DFT results

AgCu$_3$RbFr$_3$ (space group Fmmm, #69) by r2SCAN => ΔH$_{mix}$ relative to Fr$_3$RbAg$_4$ (Pmmm) and Fr$_3$RbCu$_4$ (Pmmm) 1.603 meV atom⁻¹